Calculated properties

Calculations on an In atom (bonded to 6 O; 2.78 Å from the defect) at an O vacancy holding one H (charge +1; as H on metal; the missing O was bonded to 4 In; nearest metals In at 2.1 Å, In at 2.2 Å, In at 2.8 Å, Zn at 3.2 Å and In at 3.2 Å) in amorphous InZnO_x (In/Zn = 1/1) with DFT-r2SCAN (remark: not checked against measurements; a learned potential made the glass; includes a lasting rearrangement of the glass; without the cell's charged background, about 0.2 eV higher per unit of positive charge; with the core hole its sign may differ) yield a ΔE$_{B}$(In 1s, initial state) with respect to the pristine-film In average of 0.07 eV and an In 1s binding energy shift in the initial-state approximation, relative to the same atom without the defect of 0.11 eV.
With ωB97M-V//ωB97X-D3(BJ), we obtain for the gas-phase dissociation HiPr-amd⁺ → (CH3)2CHNC(CH3)NH⁺ (rearranged) + iPr (parent molecule: N,N'-diisopropylacetamidine) (remark: not checked against measurements) a fragmentation energy at 0 K of 1.41 eV.